Calculated properties

At the CHGNet 0.3.0 (machine-learned potential) level, Hf2TiN3 in P-3m1 (-3% biaxial strain in the (0001) plane) shows an energy relative to the unstrained cell of 12.87 meV/atom and a mean in-plane stress, positive in tension of -6.009 GPa. According to LDA, NiCu5 in C2/m (under biaxial strain of -2% in the (001) plane) has a density of states within about 0.2 eV of the Fermi level of 0.385 states/eV per atom, an energy relative to the unstrained cell of 11.25 meV/atom and a mean in-plane stress, positive in tension of -8.460 GPa. According to GGA-PBEsol, B3N2As in P3m1 has a volume of 8.2 Å³/atom. According to r2SCAN+D3(BJ), Hf2ZrS2Se4 in Cm (at 4 GPa) has a volume of 22.2 Å³/atom. According to optB88-vdW, RuAuAg2 in Pmm2 has a volume of 16.8 Å³/atom. At the GFN1-xTB (tight binding) level, ordered WS0.25Se1.75 in P3m1 (under biaxial strain of +1.2% in the (0001) plane) shows a hole mass (harmonic mean over directions) of 0.786 m_e, an energy relative to the unstrained cell of 3.395 meV/atom and a mean in-plane stress, positive in tension of 2.379 GPa. At the GGA-PBE level, HgBe3S2Te2 in P3m1 shows a calculated smallest direct gap of 0.700 eV. According to GGA-PBE, VSnHfSe6 in P3m1 has a density of states within about 0.2 eV of the Fermi level of 0.335 states/eV per atom, a spin polarisation near the Fermi level of 66.29 % and a largest spin moment on one atom of 1.822 μB. According to GGA-PBEsol, AgHgI2 in P3m1 has a volume of 37.9 Å³/atom. At the GGA-PBEsol level, ordered Si0.5Ge0.5 in Pm (under uniaxial strain of -3% in the [001] direction) shows a volume of 21.1 Å³/atom. According to r²SCAN, HfPtSi in Pnma has a calculated band gap of 0.00 eV. At the r2SCAN+rVV10 level, PbSi4C3Ge2 in R3m (8 GPa) shows a lattice constant a of 3.097 Å, a lattice constant c of 51.00 Å, a density of 5.891 g/cm³, a mean distance to the nearest neighbour of 2.060 Å, a shortest distance from Pb to its first shell of neighbours of 2.356 Å and a longest distance from Pb to its first shell of neighbours of 2.356 Å. According to GGA-PBE, CsCl-type TiCo (remark: doubtful) has a spin polarisation near the Fermi level of 36.29 %. At the SevenNet-0 (machine-learned potential) level, ordered Ga0.6Al0.4P in R3m shows a volume of 20.9 Å³/atom. According to Stillinger-Weber (force field), ordered Cd0.6Hg0.2Zn0.2Se in Cc has a transverse speed of sound in a polycrystal of 2.137 km/s and an elastic Debye temperature of 237.1 K. At the revTPSS level, ordered Ge0.5Si0.5O2 in Cc (+2% biaxial (100) strain at constant perpendicular cell length) shows an energy relative to the unstrained cell of 1.203 meV/atom and a mean in-plane stress, positive in tension of 0.992 GPa. According to GGA-PBEsol, ordered In0.5Ga0.5Sb in P3m1 (4.5 GPa) has a lattice constant a of 4.327 Å, a lattice constant c of 7.182 Å, a density of 6.104 g/cm³, a mean distance to the nearest neighbour of 2.627 Å, a shortest distance from Sb to its first shell of neighbours of 2.589 Å and a longest distance from Sb to its first shell of neighbours of 2.745 Å. According to PET-MAD-S 1.6 (machine-learned potential), ordered Ge0.5Sn0.5O2 in P63mc has a volume of 24.3 Å³/atom. According to PET-OMat-S (machine-learned potential), ScFe5Sn2C2 in I4/mmm (remark: not the ground state; without LO-TO splitting) has a top optical phonon of 673 cm-1. According to RPBE+D3, zincblende indium antimonide in F-43m has a bulk modulus of 39 GPa. Measurements on InSb (F-43m) find a bulk modulus of 46.5 GPa (300 K, from single-crystal elastic constants). According to LDA, B2NP in R3m (under biaxial strain of -0.8% in the (0001) plane) has a lattice constant a of 2.853 Å, a lattice constant c of 14.37 Å, a density of 3.276 g/cm³, a mean distance to the nearest neighbour of 1.668 Å, a shortest distance from B to its first shell of neighbours of 1.563 Å and a longest distance from B to its first shell of neighbours of 1.953 Å. According to r²SCAN, ordered In0.4Ga0.4Al0.2As in Cm (under uniaxial strain of +1% in the [001] direction) has a longest distance from In to its first shell of neighbours of 2.643 Å and a mean transverse strain of -0.324 %. According to BLYP, V2NiGaN in P4/mmm (on the lattice of Mn2NiGaN) has a net moment of 0.00 μB/atom. At the LDA level, LiIn in Pm-3m (remark: doubtful) shows a density of states within about 0.2 eV of the Fermi level of 0.280 states/eV per atom. According to GGA-PBEsol, RhCo in P-6m2 has an energy of formation of 0.07 eV/atom. At the MS2 level, ordered W0.25Mo0.75Ni in P-6m2 shows a density of states within about 0.2 eV of the Fermi level of 0.991 states/eV per atom. At the GGA-PBE level, ordered Ta0.5Nb0.5WAs4 in Cm (under biaxial strain of -3% in the (100) plane) shows a density of states within about 0.4 eV of the Fermi level of 0.313 states/eV per atom. At the GGA-PBEsol level, cubic potassium bismuthide in Fm-3m (under uniaxial strain of +1% in the [110] direction) (remark: without LO-TO splitting) shows a top optical phonon of 113 cm-1. According to PBE+D3(BJ), ordered MoSe1.5Te0.5 in P3m1 (under biaxial strain of -3% in the (0001) plane) has an energy relative to the unstrained cell of 26.05 meV/atom and a mean in-plane stress, positive in tension of -6.910 GPa. According to LDA, ordered Sn0.125Si0.375Ge0.5 in Amm2 has a volume of 22.1 Å³/atom. According to GFN1-xTB (tight binding), ordered Sn0.2Ge0.8 in R3m has a lowest optical phonon at the zone centre (negative if imaginary) of 28.00 cm⁻¹. According to r2SCAN+rVV10, VTa2NbC4 in Pmm2 (under uniaxial strain of -0.75% in the [100] direction) has a calculated band gap of 0.00 eV.